Compound; Symmetry; Case; Functional; Result; lab value
Cr2GaN; R3m; spins ferromagnetic; DFT (PBEsol); "lattice constant a 2.827 Å; lattice constant c 18.61 Å; density 7.259 g/cm³; mean distance to the nearest neighbour 2.102 Å"; Cr2GaN (hexagonal, P63/mmc): density = 6.82 g/cm³ (calculated from lattice parameters)
intermetallic V₅Mn₄Cu; P4/mmm; -; r2SCAN meta-GGA; volume 11.8 Å³ per atom; -